Calculations on the Be$_{Ga}$–Va$_{As}$ pair in GaAs (gallium monoarsenide) (charge +1, spin 1/2, about Cs symmetry, nucleus: As with 4 Ga at 2.45 to 2.47 Å, 2.45 Å from the atom with the most spin) with HSE06 (remark: this charge is never the stable one; the isotropic part lacks core polarization; in a test radical the isotropic part was over 25% off the all-electron value) yield an arsenic-75 hyperfine tensor eigenvalue with the smallest absolute value of 27.3 MHz, an intermediate-magnitude principal value of the ⁷⁵As hyperfine tensor of 31.1 MHz and a largest-magnitude principal value of the ⁷⁵As hyperfine tensor of 75.8 MHz.